DFT results

| formula | space group | system | method | remark | result |
|---|---|---|---|---|---|
| trigonal BaSr2MgSi2O8 | P-3m1, no. 164 | - | rigid-ion Morse (force field) | without LO-TO splitting | ω_max(Γ) 935 1/cm |
| monoclinic BaSe2Te | Cc, no. 9 | - | HSE06 hybrid DFT | doubtful: it relaxed to a cell whose proportions differ from the given one's by over 8% | transverse wave speed cT in a polycrystalline solid 1.321 km/s; elastic Debye temperature θD 130.3 K |
| orthorhombic BaSrCdAs2 | Cmc21, no. 36 | - | r2SCAN meta-GGA | - | softest optical mode frequency at q = 0 (negative if unstable) 61.54 1/cm |
| Y4Sc | I4/m | on the lattice of La4Sc | GGA-PBEsol | - | room-temperature resistivity 59.1 uOhm cm |